First-principles data

[r²SCAN] BeCu3LuS4 (No. 9): volume per atom = 17.1 Å^3/atom
[r²SCAN] KCuGaO3 (C2/c): formation enthalpy = -1.40 eV per atom
[HSE06] K4H2O (No. 166): formation enthalpy = -0.49 eV per atom
[r²SCAN] Os4EuKP4 (No. 123): formation enthalpy = -0.63 eV per atom
[the Bethe-Salpeter equation (on r2SCAN's bands)] BiRa3O3Br3 (No. 62), gap: HSE06: Eb^BSE (lowest singlet exciton) = 1.133 eV, energy offset ΔE of the lowest optically bright exciton from the lowest singlet state = 0.000 meV, energy spacing from the lowest singlet exciton (S1) to the first nondark one = 0.000 meV, total oscillator strength density of the lowest-lying bright exciton = 0.17 per nm³, oscillator strength of the first bright exciton along its strongest polarization direction = 0.5 per nm³, exciton singlet–triplet splitting = 549.5 meV
[r²SCAN] CdIrBa2 (No. 194): density = 5.92 g/cm^3, cohesion energy = 3.28 eV per atom, electronic DOS g(EF) = 1.009 per eV per atom
[r²SCAN] Na4NiO4 (P-1): magnetization M = 0.00 μB/atom
[r²SCAN] Co2SrH6 (No. 162): density = 4.28 g/cm^3, formation energy ΔEcp relative to the most competing phases = 10 meV/atom, cohesion energy = 3.08 eV per atom, electronic DOS g(EF) = 0.04 per eV per atom